| Compound | Space group | Case | Theory | Remark | Result |
|---|---|---|---|---|---|
| luzonite-type Ga3AlAs4 | - | lithium substitutional on gallium, ordered alloy | HSE | - | nearest-neighbour Li–As distance, charge state 0 2.44 Å; off-center distance of the Li dopant, charge state 0 0.10 Å; nearest-neighbour Li–As distance, charge state -1 2.41 Å; off-center distance of the Li dopant, charge state -1 0.03 Å |
| Al on In's site near the interface of amorphous Al2O3 on amorphous In3GaZn2O8 | - | 0.7 Å into the amorphous In3GaZn2O8 from interface 1, at a site bonded to 5 O | TASK | one site in one model; shallow levels aren't counted | q for E_VBM ≤ EF ≤ E_CBM in a-In3GaZn2O8 0.00 e |
| amorphous In-Ga-Zn-O (In:Ga:Zn = 3:2:1) | - | O atom (bonded to 2 In, 1 Ga and 1 Zn; 3.49 Å from the defect) at an O vacancy with one H 2.3 Å away (charge -1; as H on metal; the missing O was bonded to 2 In and 2 Ga; the metals nearest to the vacant site are In at 1.8 Å, Ga at 2.2 Å, In at 2.4 Å, Ga at 2.4 Å and In at 2.8 Å) | HSE06 on r2SCAN geometries | such values missed their lab check; a learned potential made the glass; metals trap two of the electrons, and in HSE06 such forms are almost never as stable as charge +1; the sign means little, as η is near 1 | ¹⁷O C_Q 2.28 MHz |
| rutile SnO2 | P42/mnm | Ni on Sn's site, charge -1, spin 3/2, about D2h symmetry, nucleus: Sn with 6 O at 2.06 to 2.07 Å, 5.74 Å from the atom with the most spin, mean of 8 alike | r2SCAN on HSE06 geometries | the ground state is unsure; the isotropic part lacks core polarization | Fermi contact term of the ¹¹⁹Sn hyperfine interaction 1.88 MHz; anisotropic part (A∥ − a)/2 of the ¹¹⁹Sn hyperfine interaction -0.14 MHz |
| Al3Zr | I4/mmm | randomly placed interstitial C atoms, D023 structure, 5.8 per 100 lattice sites, atoms at rest, averaged over directions | PBEsol + Kubo-Greenwood | not checked against measurements | residual resistivity ρ0 43.0 micro-ohm cm; concentration-normalised residual resistivity of the defects 7.5 μΩ cm per % of sites |
| Mo(cyclo-CCHCHCHCH)(CO)2(NO)* → Mo(CO)2(NO)* + cyclo-CCHCHCHCH* on Mo(321) | - | - | harmonic transition-state theory on RPBE//rev-vdW-DF2 | - | base-10 logarithm of the per-site reverse rate constant in s⁻¹ at 300 °C and unit coverages -3.2 |
| SiH3CH3* → SiH2CH3* + H* step on PtSi(011) with Si termination, axes b < a < c, and 17.7 Pt per nm² preadsorbed | - | supercell area of 1.58 nm² | rev-vdW-DF2 | this method missed its lab check on clean surfaces' barriers; no saddle was found on the path | barrier along the proposed path, relative to the gas-phase reactant -0.40 eV; highest energy along the proposed pathway minus the clean-surface value, both relative to the gas phase -0.44 eV |
| Al(C2H5)F2 adsorbed on Al-terminated NiAl(100) | - | - | RPBE//rev-vdW-DF2 | the same calculation in rev-vdW-DF2 missed its lab check | ΔE_ads (negative for stable adsorption) -1.83 eV; formation energy ΔEf with respect to solid aluminum and gaseous CH4, HF and H2 -2.77 eV |
| osmium monosilicide (OsSi) | Pm-3m, No. 221 | isolated 0.62 nm thick (110) slab, at 300 K, for charge transport in the [1-10] direction in a slab of 3 atomic planes | PBEsol on rescaled r2SCAN geometries | not checked against measurements | conductance per unit width in the ballistic limit (Fermi energy shifted by -0.2 eV) 6.83 G₀/nm; conductance per unit width in the ballistic limit (Fermi energy shifted by -0.1 eV) 6.81 G₀/nm; conductance per unit width in the ballistic limit (Fermi energy shifted by +0.1 eV) 6.35 G₀/nm; conductance per unit width in the ballistic limit (Fermi energy shifted by +0.2 eV) 6.28 G₀/nm |
| fluorinated wurtzite ZnO(10-10), with 11.9 F per nm² | - | surface Zn atom (bonded to 2 O and 2 F, and to O of the adsorbate; 2.6 Å below the adsorbate-free surface's top heavy atom) beside reacted hexafluoroacetylacetone (enol) (split into C5HF6O2 (on Zn) and H (on O)), coverage 0.75 per nm² | PBEsol ΔSCF on r2SCAN+rVV10 geometries | its lab check passed, but had no case like this; the surface is metastable, as it has a lower form; other products may be lower | Zn 2p3/2 relative binding energy (substrate line set to zero) 0.65 eV |
| SiH2Cl2(ads) → SiHCl2(ads) + H(ads) on WSi2(112) (tetragonal, Si termination, F precoverage 14.5 nm⁻²) | - | supercell area of 1.24 nm² | harmonic transition-state theory on r2SCAN+rVV10//rev-vdW-DF2 | the same calculation in rev-vdW-DF2 missed its lab check on clean surfaces' barriers; the surface itself rearranges; the layer rearranges into a lower form than its reference; the layer has a lower arrangement that the search missed; counts from the reactant's rearranged layer; may include a further rebuilding of the surface | log10 of the forward rate constant in s⁻¹ at 200 °C 1.7; log10 of the forward rate constant in s⁻¹ at 300 °C 3.5; log10 of the forward rate constant in s⁻¹ at 400 °C 4.7 |
| GaN (space group P63mc) doped with 1.2×10²¹ cm⁻³ Ti (2.78% of the Ga sublattice) | - | periodic array of neutral dopants, undoped r2SCAN lattice, site symmetry m, no SOC | r²SCAN | not checked against measurements; another form is close in energy, and other methods may prefer it; dopant states pin the Fermi level, so the carrier count is an estimate | Ē_d,maj − EV of the lowest Ti d level in the CB 2.93 eV; bottom of the lowest-lying majority-spin titanium d band in the conduction band above the valence-band edge 2.88 eV; E_top − E_VBM of the lowest majority-spin Ti d resonance in the conduction band 2.99 eV; degree of filling of the lowest majority-spin titanium d impurity level in the conduction band 88 %; share on Ti of the lowest majority-spin Ti d level in the conduction band 83 % |
| AlSb (F-43m) with O on 1.56% of the Sb sites (2.7×10²⁰ cm⁻³) | - | periodic array of neutral dopants, at the undoped r2SCAN+rVV10 lattice, site symmetry 3m, no spin-orbit coupling | TASK on r2SCAN geometries | not checked against measurements | calculated center energy of the second-lowest majority-spin in-gap band relative to Ev 1.88 eV; calculated E_min − E_VBM of the second-lowest majority-spin impurity band in the gap 1.65 eV; calculated top of the second-lowest majority-spin impurity band in the band gap, measured from the valence-band maximum 2.05 eV; occupation of the second majority-spin in-gap impurity band counted up from the lowest 0.0 %; O site projection of the second-lowest spin-majority in-gap defect band 5 %; projection of the second-lowest majority-spin in-gap impurity band onto the atoms adjacent to O 26 % |
| amorphous Ga-Zn oxide (Ga:Zn = 1:2) | - | O atom (bonded to 1 Ga and 2 Zn; 3.48 Å from the defect) at an O vacancy holding two H (charge 0; as two H on metals; the missing O was bonded to 4 Zn; nearest metals Zn at 1.6 Å, Zn at 1.8 Å, Zn at 2.3 Å, Zn at 2.6 Å and Zn at 3.4 Å) | HSE06 on r2SCAN geometries | such values missed their lab check; a learned potential made the glass | ¹⁷O C_Q 4.95 MHz |
| monoclinic gallium oxide | - | selenium substitutional on oxygen, O sublattice position coordinated by 3 Ga atoms, mean separation 1.91 Å, total spin magnetization 1 μB (charge state +1), 0 μB (charge state 0) | r²SCAN | one charge is never the lowest (negative U); such barriers missed their lab check, and real ones can be far lower | electron capture barrier Eb (classical, CCD, initial charge state q = +1) 0.50 eV; Marcus barrier for electron capture in charge state +1 0.64 eV |
| indium zinc oxide (amorphous, 2 In per 1 Zn) | - | O atom (bonded to 3 In and 1 Zn; 2.87 Å from the defect) at an O vacancy (charge 0; the missing O was bonded to 4 In; nearest metals In at 2.0 Å, In at 2.0 Å, In at 2.5 Å, In at 2.6 Å and In at 3.3 Å) | HSE06 on r2SCAN geometries | such values missed their lab check; a learned potential made the glass; it may ionize in a larger cell; includes a lasting rearrangement of the glass | ¹⁷O C_Q 2.92 MHz |
| pseudomorphic Al0.25Ga0.75N/GaN(0001) | - | N vacancy (charge 0; spin moment 1 μB; 1.6 Å into the GaN from the interface at the Ga face (0001) of GaN; nearest its centre are Ga at 1.9 Å, Ga at 1.9 Å and Ga at 1.9 Å) in a stack | PBEsol on HSE06 geometries | atoms' shifts narrowly missed their lab check; one small model of the interface; the alloy is an ordered stand-in | defect-induced Ga 2p core-level binding energy shift (initial-state approximation, mean of 3 atoms at 1.9 Å from the defect centre, lower-valued of 2 groups there) 0.34 eV; initial-state ΔBE(Ga 2p) due to the defect (single atom, higher ΔBE of 2 site types 1.9 Å from defect center) 0.38 eV; initial-state contribution to the defect-induced N 1s binding-energy shift ΔEB, averaged over 5 atoms at a distance of 3.1 Å from the defect center 0.14 eV; initial-state contribution to the defect-induced N 1s binding-energy shift ΔEB, averaged over 6 atoms at a distance of 3.2 Å from the defect center 0.01 eV; defect-induced initial-state Ga 2p CLS of a single atom at 3.2 Å from the centre of the defect -0.01 eV; defect-induced initial-state N 1s CLS of a single atom at 3.3 Å from the centre of the defect -0.04 eV |
| β-Si3N4(0001) with surface densities of 6.0 NH2/nm² and 6.0 NH/nm² | - | etch step (*N)2SiF2 + HF(g) + NH3(g) → (*N)SiF3 + *NH + NH3(g) (HF breaking the Si-N back bond, with NH3 as the proton's relay; once the site has reacted with 1 HF; the site also has a dative bond to *NH2), 1.50 nm² supercell | r2SCAN+rVV10 | not checked against measurements; other bonds change too | ΔE_rxn (separated reactants → separated products, most favourable site found) -1.63 eV |
| amorphous phase of GeSe | - | reaction Ge-Ge + HF → Ge-F + H-Ge of one molecule with one Ge-Ge bond, attack on Ge bonded to 2 Se and 2 Ge at one representative 2.53 Å bond, displacing Ge bonded to 2 Se and 2 Ge at 95°, 108° and 139° to the breaking bond | r2SCAN+rVV10 | a learned potential made the glass | ΔZPE of the pre-reaction complex (vs. free molecule + bare glass) 0.04 eV; zero-point energy correction to the transition-state energy relative to the free gas and the empty glass -0.10 eV |
| the aqueous equilibrium [Hg(HSO4)(H2O)5]⁺ ⇌ [Hg(SO4)(H2O)5] + H⁺ | - | ligand, in any protonation state: sulfate | ωB97M-V/SMD//B3LYP-D4 with no outer waters and a literature proton hydration energy | this method missed its lab check; the method's mean absolute error on like measurements is 4.1 log units | −log₁₀ Ka (T = 25 °C) -3.3; standard-state reaction Gibbs free energy (25 °C) -18.6 kJ/mol |
| conversion of Al(N(CH3)2)3* and RuCl4* into Al(N(CH3)2)3Cl* and RuCl3* on aluminum/ruthenium-terminated RuAl(110) | - | - | RPBE//rev-vdW-DF2 | this method puts whole depositions too far uphill | ΔE of reaction with adsorbates at infinite separation 0.87 eV |
| pristine Al(111) | - | surface Al atom (bonded to 9 Al, and to C of the adsorbate; 0.1 Å above the adsorbate-free surface's top heavy atom) beside the adsorbed product of the step CoCp(CO)2 → Co(C5H5)(CO)* + CO*, coverage = 0.91/nm2 | r2SCAN on r2SCAN+rVV10 geometries | the product may have lower forms | ground-state Bader charge of Al 0.62 e; final-state Bader charge of Al, including the core-hole charge -0.72 e |
| Si-terminated bare CoSi2(111) surface (outermost trilayer Si-Co-Si) | - | surface Si atom (bonded to 3 Co and 3 Si, and to Ti of the adsorbate; level with the adsorbate-free surface's top heavy atom) beside intact adsorbed TiBr4, coverage = 0.91/nm2 | PBEsol ΔSCF on r2SCAN+rVV10 geometries | its lab check passed, but had no case like this; partly dissociated, with a bond stretched by over 18%; at best metastable, as a reacted form is lower | Si 2p3/2 core-level binding energy relative to EF (calibrated against one experimental peak) 99.12 eV; Si 2p3/2 relative binding energy (substrate line set to zero) -0.46 eV |
| N2H4(ads) → NH2NH(ads) + H(ads) on Ru(10-15) with 0.6 nm⁻² of preadsorbed para-cymene | - | 1.69 nm² cell, cymene: p-cymene | r2SCAN+rVV10//rev-vdW-DF2 | the same calculation in rev-vdW-DF2 missed its lab check on clean surfaces' barriers; the search may have missed a lower arrangement of the layer; any barrier to entering the layer is left out | TS energy vs. gas-phase reactant -1.38 eV |